Calculated properties

According to DD-PBE0 on HSE06 geometries, the tin–arsenic complex (Sn_Si–As_Si) in low quartz (SiO2) (charge 0, spin 1/2, about C1 symmetry, nucleus: O with 1 Si at 1.63 Å and 1 As at 1.83 Å, 1.83 Å from the atom with the most spin) (remark: this charge is never the stable one) has a ¹⁷O A_iso of -149 MHz, an anisotropic ¹⁷O hyperfine coupling constant b (A∥ = a + 2b) of -38.4 MHz, a ¹⁷O nuclear quadrupole coupling e²Qq/h of -6.35 MHz and a site spin magnetisation (Voronoi-cell integration) of 0.221 electrons.
According to DD-PBE0 on HSE06 geometries, the oxygen–hafnium complex (O_i–Hf_La) in hexagonal La2O3 (charge +2, spin 1/2, about C1 symmetry, nucleus: O with 1 O at 1.44 Å, 1 Hf at 2.27 Å and 3 La at 2.46 to 3.14 Å, part of the defect, 4.08 Å from the atom with the most spin) has a ¹⁷O A_iso of -0.22 MHz, an anisotropic ¹⁷O hyperfine coupling constant b (A∥ = a + 2b) of -0.71 MHz, a ¹⁷O nuclear quadrupole coupling e²Qq/h of -17.6 MHz and a site spin magnetisation (Voronoi-cell integration) of 0.003 electrons.